formula, symmetry, theory, calculated least direct gap [eV]
CsAgIn2Te4 (cesium silver indium telluride), "C2/c, No. 15", HSE06, 1.59